dielectric-dependent r2SCAN hybrid on r2SCAN geometries predicts that nitrogen interstitial at the 30-degree Si-core basal-plane Shockley partial in SiC (P6₃mc) (4H polytype, Burgers vector 1/3⟨1-100⟩, line along ⟨11-20⟩, glide plane (0001), core structure: glide set, with its core atoms paired along the line, one defect per 12.3 Å of line) (remark: the same calculation in r2SCAN missed its lab check in Si) has a binding energy to the dislocation (positive if they attract, Fermi level at mid-gap, charge +1 at the core and 0 in the bulk) of 2.14 eV.